Computed values

LDA predicts that a sheet of GeTe3S (Cm) (1 layer) (remark: doubtful) has a work function φ of 5.17 eV. GGA-PBE gives a sheet of GeAsSe an ionization energy of 5.66 eV.